DFT results

Compound; Space group; System; Functional; A_iso(¹³C) [MHz]; Dipolar part of the ¹³C hyperfine interaction, (A∥ − A_iso)/2 [MHz]; ∫(ρ↑ − ρ↓) dV over the atom's Voronoi cell [electrons]
4H-SiC; P63mc; Ga on Si's site next to Si on C's site, 4H polytype, charge 0, spin 1/2, on the hexagonal site of Si and the quasi-cubic site of C, about Cs symmetry, nucleus: C with 4 Si at 1.87 to 1.89 Å, 3.1 Å from the atom with the most spin; DD-PBE0 on HSE06 geometries; 7.41; 2.85; 0.027
C; Fd-3m; substitutional gold atom, charge +1, spin 1, about C3v symmetry, nucleus: C with 4 C at 1.52 to 1.55 Å, 3.94 Å from the atom with the most spin, mean of 6 alike; PBEsol on HSE06 geometries; 15.4; 2.19; 0.034